Within DFT-r2SCAN, BeCdSi2As4 [I-4] is found to have a Debye temperature (elastic) of 375.9 K.
Within DFT (LDA), CaSn2Te3 [Immm] is found to have a Debye temperature (elastic) of 229.3 K.
RbMnSe2 [#15] was studied in SevenNet-0 (machine-learned potential), where its Debye temperature (elastic) equals 116.7 K.
Within DFT-PBEsol, CaCu2Al [R-3m] is found to have a Debye temperature (elastic) of 353.6 K.
Within DFT-PBEsol, Pd2CuSn [#123] is found to have a Debye temperature (elastic) of 302.2 K.
Sc2TaC2 [C2/c] was studied in DFT-HSE06, where its Debye temperature (elastic) equals 567.4 K.
Within DFT-HSE06, Zr2CoRuSi2 [C2/m] is found to have a Debye temperature (elastic) of 536.0 K.
LiLa2NbO6 [P21/c] was studied in DFT-PBEsol, where its Debye temperature (elastic) equals 423.8 K.
Within DFT-PBEsol, Nb4Ru5Ag [#12] is found to have a Debye temperature (elastic) of 373.4 K.
TiTa [#59] (at the lattice parameters of TiMo) was studied in DFT-r2SCAN, where its Debye temperature (elastic) equals 254.5 K.
Zr3NbCN3 [Amm2] was studied in DFT-PBEsol, where its Debye temperature (elastic) equals 695.4 K.
BaTiP2 [#166] (at the lattice parameters of BaHfP2) was studied in DFT-PBEsol, where its Debye temperature (elastic) equals 325.5 K.